Q: What does SevenNet-0 (machine-learned potential) give for BaMg2P2O8 (R-3)?
A: The compression modulus is 62 GPa.

Task: estimate the Stillinger-Weber (force field) result for rhombohedral Cd3Se2Te2Zn (R3m).
Answer: compression modulus 49 GPa

Q: What does PBEsol give for triclinic CdGaInS2Te2 (P1)?
A: The compression modulus is 32 GPa.

Task: estimate the PBEsol result for Ti6AgTe2 (P-62m).
Answer: compression modulus 126 GPa

Q: What does PET-OMAD-S (machine-learned potential) give for monoclinic AsBe2P3Si2 (C2)?
A: The compression modulus is 89 GPa.

Q: What does PET-OMat-S (machine-learned potential) give for orthorhombic AsMgPSn (I212121)?
A: The compression modulus is 49 GPa.

Task: estimate the MACE-MPA-0 (machine-learned potential) result for PbZn3TeSe2S (Pm).
Answer: compression modulus 40 GPa

Q: What does r2SCAN give for monoclinic Cs4H4S3Te (Cm)?
A: The compression modulus is 13 GPa.

Task: estimate the PET-OMAD-S (machine-learned potential) result for orthorhombic Ag3Ru3W2 (Amm2).
Answer: compression modulus 200 GPa

Q: What does SevenNet-l3i5 (machine-learned potential) give for tetragonal AgMg3Ru2 (P4/mmm)?
A: The compression modulus is 96 GPa.

Task: estimate the HSE12s result for rhombohedral MgRh5 (R32).
Answer: compression modulus 230 GPa

Task: estimate the PBEsol result for tetragonal iron(III) arsenate (I41md).
Answer: compression modulus 238 GPa

Task: estimate the SevenNet-l3i5 (machine-learned potential) result for KPtF6 (R-3).
Answer: compression modulus 15 GPa

Task: estimate the PBEsol result for trigonal Ag2LaLiP2 (P-3m1).
Answer: compression modulus 88 GPa

Q: What does PBEsol give for trigonal Al6As5N (P31m)?
A: The compression modulus is 84 GPa.

Q: What does PET-MAD-S 1.6+D3(BJ) (machine-learned potential) give for monoclinic Hf2S3Se (C2/m)?
A: The compression modulus is 34 GPa.

Task: estimate the PET-OMat-S (machine-learned potential) result for tetragonal Al3Cu2Ta (P4/mmm).
Answer: compression modulus 131 GPa

Q: What does SevenNet-0 (machine-learned potential) give for Ca2Al7GaO14 (P1)?
A: The compression modulus is 109 GPa.

Task: estimate the PBEsol result for tetragonal CuTa2W2 (I4/mmm).
Answer: compression modulus 245 GPa

Task: estimate the PET-MAD-S 1.6+D3(BJ) (machine-learned potential) result for orthorhombic Ga2S2Se2Sr (Cccm).
Answer: compression modulus 39 GPa

Q: What does PET-OMat-S (machine-learned potential) give for tetragonal NSc2TiZn (P4/mmm)?
A: The compression modulus is 118 GPa.

Task: estimate the PBEsol result for rhombohedral PdPt2Te6 (R-3).
Answer: compression modulus 68 GPa

Q: What does rVV10 give for Hf2PtSe4Te2 (P3m1)?
A: The compression modulus is 35 GPa.

Task: estimate the PET-OMat-S (machine-learned potential) result for orthorhombic Ag2Se3Si (Cmc21).
Answer: compression modulus 45 GPa